According to vdW-DF3-opt2, a neutral P-on-Pd antisite (4-fold site) in La2Pd3AuP4 (P-4m2) (40-atom cell) has a density of states within about 0.4 eV of the Fermi level of 0.374 states/eV per atom.
At the HSE06 level, a (10-10)-oriented hexagonal ZnCuHf surface (P-62m) (17.5 Å thick layer) shows a calculated band gap of 0.00 eV.